With r2SCAN with spin–orbit coupling + Boltzmann transport with a constant mean free path, we obtain for Na₅Sn₂ (R-3m) (r2SCAN structure) (remark: not checked against measurements) a three-axis average of the transverse orbital MR at a field-mean free path product of 100 T nm of 0.46 %, a three-axis average of the transverse orbital MR at a field-mean free path product of 1000 T nm of 24 %, a longitudinal orbital MR (three-axis average, field × mean free path = 100 T nm) of 0.27 % and a longitudinal orbital MR (three-axis average, field × mean free path = 1000 T nm) of 14 %.
With r2SCAN with spin–orbit coupling + Boltzmann transport with a constant mean free path, we obtain for ordered Mg₀.₇₅Hg₀.₂₅ (P6₃/mmc) (r2SCAN structure) (remark: not checked against measurements) a three-axis average of the transverse orbital MR at a field-mean free path product of 100 T nm of 2.1 %, a three-axis average of the transverse orbital MR at a field-mean free path product of 1000 T nm of 56 %, a longitudinal orbital MR (three-axis average, field × mean free path = 100 T nm) of 0.47 % and a longitudinal orbital MR (three-axis average, field × mean free path = 1000 T nm) of 9.3 %.
Calculations on LiTi₃S₆ (P-3m1) (r2SCAN structure) with r2SCAN + Boltzmann transport with a constant mean free path (remark: not checked against measurements; without dispersion, so weakly bound layers or chains may lie too far apart) yield a three-axis average of the transverse orbital MR at a field-mean free path product of 100 T nm of 1.6 %, a three-axis average of the transverse orbital MR at a field-mean free path product of 1000 T nm of 73 %, a longitudinal orbital MR (three-axis average, field × mean free path = 100 T nm) of 0.58 % and a longitudinal orbital MR (three-axis average, field × mean free path = 1000 T nm) of 36 %.
With PBEsol + Boltzmann transport with a constant mean free path, we obtain for Hf₂PdSb₃ (P-4m2) (r2SCAN structure) (remark: not checked against measurements) a three-axis average of the transverse orbital MR at a field-mean free path product of 100 T nm of 2.6 %, a three-axis average of the transverse orbital MR at a field-mean free path product of 1000 T nm of 67 %, a longitudinal orbital MR (three-axis average, field × mean free path = 100 T nm) of 1.1 % and a longitudinal orbital MR (three-axis average, field × mean free path = 1000 T nm) of 12 %.